Calculated properties

low-density amorphous structure of InGaZnO4 at 5.24 grams per cubic centimetre, O atom (bonded to 1 In, 1 Ga and 1 Zn; 2.14 Å from the defect) at interstitial H (charge +1; as a hydroxyl; nearest metals In at 2.8 Å, Zn at 2.9 Å, In at 3.0 Å, Zn at 3.0 Å and In at 3.1 Å) by r2SCAN (remark: such values missed their lab check; a learned potential made the glass; includes a lasting rearrangement of the glass) → ¹⁷O quadrupolar coupling constant C_Q 4.82 MHz, η_Q 0.67
a-GaZnO (Ga:Zn = 1:5), O atom (bonded to 1 Ga and 2 Zn; 3.00 Å from the defect) at an O vacancy holding one H (charge +1; as H on metal; the missing O was bonded to 1 Ga and 3 Zn; nearest metals Zn at 1.5 Å, Zn at 2.1 Å, Zn at 2.1 Å, Ga at 2.4 Å and Zn at 3.4 Å) by HSE06 on r²SCAN geometries (remark: such values missed their lab check; a learned potential made the glass; the sign means little, as η is near 1) → ¹⁷O quadrupolar coupling constant C_Q -4.68 MHz
a-InZnO (In:Zn = 1:1), O atom (bonded to 3 In and 1 Zn; 3.66 Å from the defect) at an O vacancy holding two H (charge +2; as one H on metal and a hydroxyl; the missing O was bonded to 2 In and 1 Zn; nearest metals Zn at 1.9 Å, In at 2.0 Å, In at 2.3 Å, In at 3.2 Å and In at 3.4 Å) by r2SCAN (remark: such values missed their lab check; a learned potential made the glass) → ¹⁷O quadrupolar coupling constant C_Q -1.74 MHz, η_Q 0.29
amorphous In-Ga oxide (In:Ga = 3:1), O atom (bonded to 3 In and 1 Ga; 3.40 Å from the defect) at an O vacancy (charge +2; the missing O was bonded to 1 In and 2 Ga; nearest metals Ga at 2.1 Å, In at 2.3 Å, Ga at 2.8 Å, In at 3.4 Å and Ga at 3.4 Å) by r2SCAN (remark: such values missed their lab check; a learned potential made the glass; includes a lasting rearrangement of the glass) → ¹⁷O quadrupolar coupling constant C_Q -2.95 MHz, η_Q 0.84
a-InGaO (In:Ga = 1:5), O atom (bonded to 1 In and 2 Ga at 1.86 to 2.25 Å), quenched, defect-free, sample ID 1 by r2SCAN (remark: such values missed their lab check; a learned potential made the glass) → ¹⁷O quadrupolar coupling constant C_Q 4.00 MHz, η_Q 0.61
a-In–Ga–Zn–O with cation ratio In:Ga:Zn = 10:1:1, O atom (bonded to 3 In and 1 Zn; 3.36 Å from the defect) at interstitial H (charge -1; as a hydroxyl; nearest metals In at 2.6 Å, Ga at 2.7 Å, In at 2.7 Å, In at 3.1 Å and Zn at 3.2 Å) by r2SCAN (remark: such values missed their lab check; a learned potential made the glass; metals trap two of the electrons, and in HSE06 such forms are almost never as stable as charge +1; includes a lasting rearrangement of the glass) → ¹⁷O quadrupolar coupling constant C_Q 2.66 MHz, η_Q 0.76
amorphous In-Zn oxide (In:Zn = 2:1), O atom (bonded to 2 In and 2 Zn at 2.01 to 2.15 Å), defect-free, quenched sample 1 by r²SCAN with semicore states (remark: such values missed their lab check; a learned potential made the glass) → ¹⁷O quadrupolar coupling constant C_Q -2.12 MHz
amorphous In2O3, O atom (bonded to 4 In; 2.73 Å from the defect) at an O vacancy holding two H (charge 0; as two H on metals; the missing O was bonded to 4 In; nearest metals In at 2.0 Å, In at 2.1 Å, In at 2.9 Å, In at 3.2 Å and In at 3.6 Å) by LAK on r²SCAN geometries (remark: such values missed their lab check; a learned potential made the glass; the structure isn't a minimum in HSE06) → ¹⁷O quadrupolar coupling constant C_Q -2.00 MHz